Computed values

HSE06 run on A15 IrMo3 finished: density of states within about 0.4 eV of the Fermi level = 0.900 states/eV per atom
optPBE-vdW run on PtIrSc2 [Cmmm], neutral H_i center, 32-atom cell finished: density of states within about 0.4 eV of the Fermi level = 0.523 states/eV per atom
r2SCAN run on Ga2Au3Y [C2/m] finished: density of states within about 0.4 eV of the Fermi level = 0.326 states/eV per atom
r2SCAN+SOC run on CuScGe [P31m] finished: density of states within about 0.4 eV of the Fermi level = 0.189 states/eV per atom
HISS run on CoCr3Nb2 [R-3m], neutral Cr_Co center, 24-atom cell finished: density of states within about 0.4 eV of the Fermi level = 0.629 states/eV per atom
PBEsol run on InAu3Sc2 [P-3m1], neutral In_Sc center (next to 8 Au, 3 In and 3 Sc), 36-atom cell finished: density of states within about 0.4 eV of the Fermi level = 0.474 states/eV per atom
HSEsol run on Cu6TiGeSe8 [I-4m2] finished: density of states within about 0.4 eV of the Fermi level = 0.467 states/eV per atom
r2SCAN run on cubic PdSe2, Nb_Pd center, 1 in 8 finished: density of states within about 0.4 eV of the Fermi level = 0.595 states/eV per atom